Calculated properties

compound & symmetry & system & theory & result \\
\hline
Sc4TiN5 & I4/mmm & - & DFT (PBEsol) & logarithmically averaged phonon energy ħω_log 37.9 meV; London magnetic penetration depth of the defect-free crystal 61 nm; ξ0 (clean limit) 2628 nm; superconducting gap anisotropy on the Fermi surface 354 %; product λ⟨ω²⟩ of EPC constant and mean square phonon frequency 735 meV² \\
cubic NaZr₃N₄ & Pm3̄m & spin-orbit: if heavy & DFT (r2SCAN) & logarithmically averaged phonon energy ħω_log 35.4 meV; defect-free London length λL calculated with r2SCAN, including the spin-orbit correction if any 49 nm; ξ0 (clean limit, r2SCAN + any SOC correction) 331 nm; relative spread of the superconducting gap over the Fermi surface (r2SCAN, with any SOC correction) 18 %; λ⟨ω²⟩ (r2SCAN, with any SOC correction) 943 meV² \\
cubic Ta₂Ru₆B & Fm3̄m & - & DFT (PBEsol) & logarithmically averaged phonon energy ħω_log 21.2 meV; London magnetic penetration depth of the defect-free crystal 47 nm; ξ0 (clean limit) 305 nm; superconducting gap anisotropy on the Fermi surface 97 %; product λ⟨ω²⟩ of EPC constant and mean square phonon frequency 345 meV² \\
orthorhombic Ti₃GeO & Cmcm & spin-orbit: if heavy & DFT (r2SCAN) & logarithmically averaged phonon energy ħω_log 26.0 meV; defect-free London length λL calculated with r2SCAN, including the spin-orbit correction if any 81 nm; ξ0 (clean limit, r2SCAN + any SOC correction) 290 nm; relative spread of the superconducting gap over the Fermi surface (r2SCAN, with any SOC correction) 72 %; λ⟨ω²⟩ (r2SCAN, with any SOC correction) 477 meV² \\
rhombohedral Sc₃TiN₄ & R3̄m & spin-orbit: if heavy & DFT (r2SCAN) & logarithmically averaged phonon energy ħω_log 38.5 meV; defect-free London length λL calculated with r2SCAN, including the spin-orbit correction if any 65 nm; ξ0 (clean limit, r2SCAN + any SOC correction) 1686 nm; λ⟨ω²⟩ (r2SCAN, with any SOC correction) 775 meV² \\
monoclinic La₄Ga₂Sn₅ & P2/m & - & DFT (PBEsol) & logarithmically averaged phonon energy ħω_log 9.8 meV; product λ⟨ω²⟩ of EPC constant and mean square phonon frequency 39 meV² \\
tetragonal Sc₄Mg₃Cu & P4/mmm & - & DFT (PBEsol) & logarithmically averaged phonon energy ħω_log 10.0 meV; London magnetic penetration depth of the defect-free crystal 67 nm; ξ0 (clean limit) 1706 nm; product λ⟨ω²⟩ of EPC constant and mean square phonon frequency 108 meV² \\
tetragonal Sc₂Ni₂Zn & P4/m & spin-orbit: if heavy & DFT (r2SCAN) & logarithmically averaged phonon energy ħω_log 13.5 meV; defect-free London length λL calculated with r2SCAN, including the spin-orbit correction if any 62 nm; ξ0 (clean limit, r2SCAN + any SOC correction) 251 nm; relative spread of the superconducting gap over the Fermi surface (r2SCAN, with any SOC correction) 33 %; λ⟨ω²⟩ (r2SCAN, with any SOC correction) 151 meV² \\